Simulation summary

Calculations on BaRh2Sn in P63/mmc with r2SCAN meta-GGA yield a unit-cell edge length a of 4.569 Å, a c of 11.20 Å, a theoretical density of 7.576 g cm⁻³, a nearest-neighbor distance averaged over all atoms of 2.791 Å and a shortest interatomic contact of 2.664 Å.